{"formula": "Cu₂ZrTe₂S", "sg": "C2/m, #12", "xc": "DFT (r2SCAN)", "Cu 3d electron count per atom (filled states)": 9.7, "VBM-referenced center of mass of the occupied Cu 3d partial DOS [eV]": -3.02, "Zr 4d electron count per atom (filled states)": 2.9, "VBM-referenced center of mass of the occupied Zr 4d partial DOS [eV]": -3.44, "Te 5s electron count per atom (filled states)": 1.8, "VBM-referenced center of mass of the occupied Te 5s partial DOS [eV]": -11.79}
{"formula": "CsCuIF", "sg": "P3m1, #156", "xc": "r²SCAN+rVV10", "F 2p electron count per atom (filled states)": 5.8, "VBM-referenced center of mass of the occupied F 2p partial DOS [eV]": -4.26}
{"formula": "Ac₃InO₆", "sg": "Cmc2₁, #36", "xc": "DFT (r2SCAN)", "In 5s electron count per atom (filled states)": 0.6, "VBM-referenced center of mass of the occupied In 5s partial DOS [eV]": -4.22, "In 5p electron count per atom (filled states)": 0.7, "VBM-referenced center of mass of the occupied In 5p partial DOS [eV]": -2.18, "Ac 6d electron count per atom (filled states)": 1.1, "VBM-referenced center of mass of the occupied Ac 6d partial DOS [eV]": -1.68}
{"formula": "CaLaTiO₄", "sg": "Aem2, #39", "xc": "r²SCAN+U", "O 2p electron count per atom (filled states)": 5.0, "VBM-referenced center of mass of the occupied O 2p partial DOS [eV]": -4.98}
{"formula": "Ba₃Au₄Zn₂In₂", "sg": "P-3m1, #164", "xc": "DFT (r2SCAN)", "In 5s electron count per atom (filled states)": 1.5, "occupied In 5s band centre relative to EF [eV]": -5.13, "In 5p electron count per atom (filled states)": 2.1, "occupied In 5p band centre relative to EF [eV]": -2.82}
{"formula": "Cs₄Re₆(CN)₄S₉", "sg": "P-1, #2", "xc": "r²SCAN+rVV10", "N 2p electron count per atom (filled states)": 3.6, "VBM-referenced center of mass of the occupied N 2p partial DOS [eV]": -4.15, "S 3p electron count per atom (filled states)": 4.5, "VBM-referenced center of mass of the occupied S 3p partial DOS [eV]": -3.47}
{"formula": "VFe₆Si₅", "sg": "Immm, #71", "xc": "DFT (r2SCAN)", "V 3d electron count per atom (filled states)": 4.0, "occupied V 3d band centre relative to EF [eV]": -3.34, "Fe 3d electron count per atom (filled states)": 7.2, "occupied Fe 3d band centre relative to EF [eV]": -2.49, "Si 3p electron count per atom (filled states)": 2.9, "occupied Si 3p band centre relative to EF [eV]": -5.68}
{"formula": "NaCuAsO4", "sg": "P21/c", "xc": "r²SCAN+U", "Cu 3d electron count per atom (filled states)": 9.2, "VBM-referenced center of mass of the occupied Cu 3d partial DOS [eV]": -3.15, "As 4s electron count per atom (filled states)": 0.5, "VBM-referenced center of mass of the occupied As 4s partial DOS [eV]": -8.52, "As 4p electron count per atom (filled states)": 1.2, "VBM-referenced center of mass of the occupied As 4p partial DOS [eV]": -4.73}
{"formula": "Ca₅As₄", "sg": "Cmce, #64", "xc": "r²SCAN+rVV10", "As 4s electron count per atom (filled states)": 1.8, "VBM-referenced center of mass of the occupied As 4s partial DOS [eV]": -10.09, "As 4p electron count per atom (filled states)": 4.7, "VBM-referenced center of mass of the occupied As 4p partial DOS [eV]": -2.04}
{"formula": "SrCaAu₄In₂", "sg": "R-3m, #166", "xc": "DFT (r2SCAN)", "Au 5d electron count per atom (filled states)": 9.7, "occupied Au 5d band centre relative to EF [eV]": -4.68, "In 5s electron count per atom (filled states)": 1.5, "occupied In 5s band centre relative to EF [eV]": -5.73, "In 5p electron count per atom (filled states)": 2.6, "occupied In 5p band centre relative to EF [eV]": -2.95}
{"formula": "Rb2HgZn2Cl6", "sg": "P-1", "xc": "r²SCAN+rVV10", "Rb 4p electron count per atom (filled states)": 6.0, "VBM-referenced center of mass of the occupied Rb 4p partial DOS [eV]": -9.27, "Hg 5d electron count per atom (filled states)": 10, "VBM-referenced center of mass of the occupied Hg 5d partial DOS [eV]": -4.14, "Zn 3d electron count per atom (filled states)": 10, "VBM-referenced center of mass of the occupied Zn 3d partial DOS [eV]": -5.67}
{"formula": "Pb₃WO₆", "sg": "P2₁/c, #14", "xc": "r²SCAN+rVV10", "O 2p electron count per atom (filled states)": 4.9, "VBM-referenced center of mass of the occupied O 2p partial DOS [eV]": -2.83}
{"formula": "BaMgSn", "sg": "P4/nmm, #129", "xc": "DFT (r2SCAN)", "Ba 5p electron count per atom (filled states)": 6.0, "occupied Ba 5p band centre relative to EF [eV]": -14.33, "Sn 5s electron count per atom (filled states)": 1.7, "occupied Sn 5s band centre relative to EF [eV]": -7.22, "Sn 5p electron count per atom (filled states)": 4.4, "occupied Sn 5p band centre relative to EF [eV]": -1.80}
{"formula": "CaMg8Ni4", "sg": "I4/mmm", "xc": "DFT (r2SCAN)", "Ni 3d electron count per atom (filled states)": 9.1, "occupied Ni 3d band centre relative to EF [eV]": -1.45}
{"formula": "Pd₇AuGa₂", "sg": "I4/mmm, #139", "xc": "DFT (r2SCAN)", "Pd 4d electron count per atom (filled states)": 9.4, "occupied Pd 4d band centre relative to EF [eV]": -2.47, "Au 5d electron count per atom (filled states)": 9.7, "occupied Au 5d band centre relative to EF [eV]": -3.99, "Ga 4s electron count per atom (filled states)": 1.2, "occupied Ga 4s band centre relative to EF [eV]": -6.92}
{"formula": "SrCaZnGe", "sg": "F-43m, #216", "xc": "DFT (r2SCAN)", "Zn 3d electron count per atom (filled states)": 10, "occupied Zn 3d band centre relative to EF [eV]": -7.73, "Ge 4s electron count per atom (filled states)": 1.7, "occupied Ge 4s band centre relative to EF [eV]": -8.10, "Ge 4p electron count per atom (filled states)": 4.1, "occupied Ge 4p band centre relative to EF [eV]": -1.69}